First-principles data

Formula; System; Functional; Shortest Co–O distance around Co (×6) [angstrom]; Stretching force constant between cobalt and each of its 6 nearest oxygen atoms [eV/Å²]; Shortest Co–Al distance around Co (×2) [angstrom]; Stretching force constant between cobalt and each of its 2 nearest aluminum atoms [eV/Å²]
corundum (Al2O3); interstitial cobalt atom, charge +1, 2 unpaired electrons; hybrid DFT (HSE06); 2.04; 7.7; 2.18; 9.5